Computed values

According to harmonic transition-state theory on optB88-vdW//rev-vdW-DF2, the reaction Mo(PhMe)2* → Mo(cyclo[C(CH2)CHCHCHCHCH])(PhMe)* + H* on Mo(110) precovered with 9.1 CO per nm² (slab area 1.75 × 10⁻¹⁴ cm² per cell) (remark: the same calculation in rev-vdW-DF2 missed its lab check on clean surfaces' barriers; any barrier to entering the layer is left out; may be too fast, as any rise to the separated fragments isn't counted) has a log10 γ (reaction probability per gas-phase collision with the surface, no blocking by the layer, 300 °C) of 0.0. At the harmonic transition-state theory on rev-vdW-DF2 level, the reaction (CH3)2NNH2* → N(CH3)2* + NH2* on Ru(0001) precovered with 2.9 tmm per nm² (1.02 nm² cell, tmm: trimethylenemethane) (remark: this method missed its lab check on clean surfaces' barriers; any barrier to entering the layer is left out; may be too fast, as any rise to the separated fragments isn't counted) shows a log10 γ (reaction probability per gas-phase collision with the surface, no blocking by the layer, 300 °C) of -5.3.